Calculated properties

| formula | space group | functional | largest lasting moment of a d shell in the paramagnet [μB] | largest instantaneous moment of a d shell [μB] |
|---|---|---|---|---|
| inverse Heusler Mn2NiGa | F-43m | PBEsol+DMFT | 3.527 | 3.690 |